Computed values

Q: What does DFT-r2SCAN give for CuPS in Pnma?
A: The shear modulus is 44 GPa and the Young's modulus is 112 GPa.

Q: What does r2SCAN+rVV10 give for Tl2Ge2Se5 in C2/c?
A: The net moment is 0.00 μB per atom.

Q: What does r2SCAN+U give for hübnerite (manganese tungsten oxide)?
A: The net moment is 0.00 μB per atom.

Q: What does r2SCAN+rVV10 give for defect chalcopyrite ZnGa2Te4 in I-4?
A: The net moment is 0.00 μB per atom.